{"compound": "monoclinic ordered Ga1.5Al0.5S3", "space_group": "No. 8", "method": "RPBE+D3", "remark": "doubtful", "reciprocal of the direction-averaged inverse hole effective mass [m0]": 0.902}
{"compound": "Ge2SbS2I3", "space_group": "Cmcm", "system": "at 1 GPa", "method": "rev-vdW-DF2", "remark": "doubtful", "reciprocal of the direction-averaged inverse hole effective mass [m0]": 1.394}
{"compound": "rhombohedral ordered Sc0.8In0.2N", "space_group": "No. 166", "system": "(0001) in-plane biaxial strain of -2%", "method": "DFT (PBE)", "reciprocal of the direction-averaged inverse hole effective mass [m0]": 0.396, "half-trace of the in-plane stress tensor (compression negative) [GPa]": -9.684}
{"compound": "tetragonal ordered Sn0.5Ge0.5O", "space_group": "No. 99", "method": "r2SCAN+rVV10", "reciprocal of the direction-averaged inverse hole effective mass [m0]": 1.076}
{"compound": "Sn4S2SeTe", "space_group": "Pm", "method": "r2SCAN+rVV10", "reciprocal of the direction-averaged inverse hole effective mass [m0]": 0.388}
{"compound": "orthorhombic Al1 K1 O6 Ti2", "space_group": "No. 25", "method": "r2SCAN meta-GGA", "remark": "doubtful", "reciprocal of the direction-averaged inverse hole effective mass [m0]": 2.696}
{"compound": "rhombohedral CdSnO3 (cadmium metastannate)", "space_group": "No. 155", "method": "r2SCAN+D3(BJ)", "remark": "doubtful", "reciprocal of the direction-averaged inverse hole effective mass [m0]": 1.646}
{"compound": "rhombohedral Cs4 I12 Sn1 Ti1", "space_group": "No. 166", "method": "DFT (PBE)", "remark": "doubtful", "reciprocal of the direction-averaged inverse hole effective mass [m0]": 1.055}
{"compound": "trigonal C5 Si1", "space_group": "No. 156", "system": "(0001) in-plane biaxial strain of +1.5%", "method": "PBE+D3(BJ)", "reciprocal of the direction-averaged inverse hole effective mass [m0]": 0.523}
{"compound": "tetragonal In3 N7 Sc3 Y1", "space_group": "No. 107", "system": "[110]–[001] shear strain: +5.4%", "method": "DFT (PBE)", "remark": "doubtful: the gap is so narrow that the bands may be inverted", "reciprocal of the direction-averaged inverse hole effective mass [m0]": 0.345}
{"compound": "B1 lead selenide", "system": "(001) in-plane biaxial strain of +1.6%", "method": "r2SCAN meta-GGA", "reciprocal of the direction-averaged inverse hole effective mass [m0]": 0.149, "total energy per atom referenced to zero strain [meV/atom]": 6.019, "half-trace of the in-plane stress tensor (compression negative) [GPa]": 1.995, "measured": "unstrained PbSe (Fm-3m): hole mass 0.34 m_e (weighted average)"}
{"compound": "tetragonal Mo1 O8 Sr2 W1", "space_group": "No. 82", "method": "DFT (PBE)", "reciprocal of the direction-averaged inverse hole effective mass [m0]": 2.704}